Task: estimate the r2SCAN result for tetragonal ZnZr₄In₅ (No. 123) (in the unit cell of MgZr₄In₅).
Answer: mean nearest-neighbour distance 3.119 Å and Zn-site bond length averaged over the 12 nearest neighbours 3.078 Å

Q: What does HSE06 give for tetragonal Ba₃ZnP₂O (No. 123)?
A: The calculated band gap is 1.23 eV.